- monoclinic hafnium(IV) oxide, La_Hf-W_Hf, charge 0, spin 1/2, about C1 symmetry, nucleus: Hf with 7 O at 2.04 to 2.22 Å, 3.38 Å from the atom with the most spin: DD-PBE0 on HSE06 geometries spin-up minus spin-down electron count in the atom's Voronoi cell 0.006 electrons
- alpha-quartz silicon(IV) oxide, Sn_Si-Cu_i, charge +2, spin 1/2, about C1 symmetry, nucleus: Cu with 4 O at 1.87 to 2.22 Å, part of the defect and with the most spin: DD-PBE0 on HSE06 geometries spin-up minus spin-down electron count in the atom's Voronoi cell 0.852 electrons
- hexagonal lanthanum sesquioxide, Hf_La-Zr_La, charge +1, spin 1/2, about Cs symmetry, nucleus: La with 7 O at 2.39 to 2.65 Å, 4.0 Å from the atom with the most spin, mean of 2 alike: DD-PBE0 on HSE06 geometries (remark: this charge is never the stable one) spin-up minus spin-down electron count in the atom's Voronoi cell 0.005 electrons
- tetragonal strontium titanium trioxide, point defect Ni_Ti, charge -2, spin 1, about C4h symmetry, nucleus: Ti with 6 O at 1.82 to 2.05 Å, 3.85 Å from the atom with the most spin, mean of 6 alike: hybrid DFT (HSE06) (remark: some of the distortion may be the host's own) spin-up minus spin-down electron count in the atom's Voronoi cell 0.010 electrons, spin-up minus spin-down s occupation in the atom's PAW sphere 0.001 electrons, local p-channel spin population (PAW-sphere projection) 0.002 electrons, d-orbital spin population in the atom's PAW sphere 0.011 electrons